Computed values

Q: What does HSE06 give for Sc₃Pt₂Sn₃ (P-62m, #189) (remark: doubtful: it includes the strain energy of another functional's geometry)?
A: The E_form is -1.02 eV per atom.

Q: What does SevenNet-0 (machine-learned potential) give for Ti₉InGa₂N₃ (P-3m1, #164)?
A: The E_form is -1.03 eV per atom.

Task: estimate the r2SCAN+rVV10 result for TaSn3Te4S2Se2 (Pm).
Answer: E_form -0.39 eV per atom

Task: estimate the HSE06 result for CaScPt₂Al (I-4m2, #119) (remark: doubtful: it includes the strain energy of another functional's geometry).
Answer: E_form -1.13 eV per atom

Task: estimate the r²SCAN result for Sc₂PBi (R3m, #160).
Answer: E_form -1.16 eV per atom

Task: estimate the mBEEF result for Sc5Ti3N8 (R-3m) (remark: doubtful: it includes the strain energy of another functional's geometry).
Answer: E_form -1.99 eV per atom

Task: estimate the TM result for Li₂MgZrSe₄ (P2/m, #10).
Answer: E_form -1.35 eV per atom

Q: What does LDA give for In₃BiSb₂S₆ (Cm, #8)?
A: The E_form is -0.35 eV per atom.

Task: estimate the RPA@r2SCAN result for Zr₅Al (P-62m, #189).
Answer: E_form -0.14 eV per atom

Q: What does GGA-PBEsol give for HfWO₄ (P4/nmm, #129)?
A: The E_form is -2.54 eV per atom.

Task: estimate the GGA-PBEsol result for HoB12 (Fm-3m).
Answer: E_form -0.24 eV per atom

Q: What does HSE06 give for Ti₂Bi (I4/mmm, #139) (remark: doubtful: it includes the strain energy of another functional's geometry)?
A: The E_form is -0.19 eV per atom.